Task: estimate the PBEsol result for the (100) surface of O₃ScY (space group C2/m) (17.5 Å film).
Answer: IP 5.98 eV

Task: estimate the PBE result for L11 PtAg (space group R-3m) (remark: doubtful: it includes the strain energy of another functional's geometry).
Answer: formation energy from the elements -0.02 eV/atom